Calculated properties

| crystal | method | remark | diffuson thermal conductivity (Allen-Feldman) at 300 K [W/m·K] | thermal diffusivity (300 K) [mm²/s] |
|---|---|---|---|---|
| amorphous 89HfO2·4.7Lu2O3·6.3SrO | r²SCAN+rVV10 | a learned potential made the glass; this method failed its lab check; its conductivities tend to be low | 0.801 | 0.322 |
| amorphous Ge23Te40Se37 | r²SCAN+rVV10 | a learned potential made the glass; this method failed its lab check; its conductivities tend to be low | 0.122 | 0.103 |